Simulation summary

cobalt silicide (CoSi2), close-packed B-type step (triangular microfacet) on the (111) surface, fluorite structure, unreconstructed, full Si-Co-Si trilayer termination, single-layer step on vicinal (553), terrace width 14.1 Å, second most stable edge in PBEsol at midpoint chemical potentials, lowest-coordinated edge atom 4-fold Si, 1 excess Si per period relative to bulk and terraces; DFT-PBEsol; E_step(unrelaxed) − E_step(relaxed) per step period 52 meV; excess broken bonds over the flat terrace per repeat unit of the step edge (bond length ≤ 2.76 Å) 3.33; repeat distance along the step 3.76 Å; height difference between adjacent terraces 3.07 Å